Compound & Space group & Case & Method & Remark & ΔE_f [eV] \\
\hline
Ga3P2As & P3m1 & neutral As-on-Ga antisite (site 4 of 6), 48-atom cell, from the pure elements & BLYP+D3(BJ) & doubtful: it includes the strain energy of another functional's geometry & 2.37 \\